DFT results

| compound | symmetry | case | theory | remark | result |
|---|---|---|---|---|---|
| Sr4ScTi3O12 | #229 | neutral Sc antisite on the Ti site, 40-atom simulation cell, with respect to the elemental phases | PET-OMAD-S (machine-learned potential) | - | E_f 2.53 eV |
| CsSnSb | #186 | - | PBEsol+D3(BJ) | - | theoretical largest gap near EF 0.346 eV; theoretical energy gap between occupied and unoccupied states 0.346 eV |
| Mg2InBi | #123 | substitutional P impurity at the Bi site, 1-in-8 replacement | DFT-PBEsol | - | density of states within about 0.4 eV of the Fermi energy 0.390 states/eV per atom |
| TiVInC | #186 | - | MACE-MPA-0 (machine-learned potential) | - | VRH shear modulus G 75.76 GPa; isotropic Young's modulus in the Voigt–Reuss–Hill (VRH) scheme 195.4 GPa; C11 243.8 GPa; C12 97.94 GPa; C13 98.14 GPa; C33 326.2 GPa |
| CaAu2AgZn2 | P-3m1 | - | PET-OMAD-S (machine-learned potential) | - | C44 25.96 GPa; Poisson's ratio (Voigt–Reuss–Hill average) 0.332; speed of sound (longitudinal, polycrystalline) 3.275 km s⁻¹; transverse elastic wave velocity in the polycrystal 1.642 km s⁻¹; θD from elastic constants 207.4 K |
| W2N3 | Cm | - | HSEsol | doubtful: the average over energy may be far from the value at the Fermi level itself, and can even change the other way | density of states within about 0.4 eV of the Fermi energy 0.046 states/eV per atom |
| Bi2Te3-type indium(III) telluride | - | substitutional Se impurity at the Te site (6-fold site), 1-in-21 replacement | r2SCAN+D3(BJ) | - | lattice constant a 4.251 Å; lattice parameter c 29.35 Å; mean dopant-site bond length (CN = 6) 3.032 Å; volume change per atom -0.719 % |
| Hf4NbMoC2N4 | #1 | - | HISS+SOC | doubtful: it includes the strain energy of another functional's geometry | mixing enthalpy with respect to Amm2 Hf4NbMoN6 and Amm2 Hf4NbMoC6 -5.527 meV per atom |